Simulation summary

Task: estimate the r2SCAN meta-GGA result for K2NiF4-type Ba2SnO4 (+1.5% shear strain between [001] and [100]) (remark: without LO-TO splitting).
Answer: highest Γ-point phonon frequency 605 1/cm

Q: What does HSE06 hybrid DFT give for KRhSe2 in P-3m1 (remark: without LO-TO splitting)?
A: The highest Γ-point phonon frequency is 249 1/cm.

Task: estimate the SevenNet-0 (machine-learned potential) result for Ta2CrFe in P4/mmm (remark: without LO-TO splitting).
Answer: highest Γ-point phonon frequency 205 1/cm

Q: What does DFT (PBEsol) give for BeZn4Se5 in I-4 (remark: without LO-TO splitting)?
A: The highest Γ-point phonon frequency is 470 1/cm.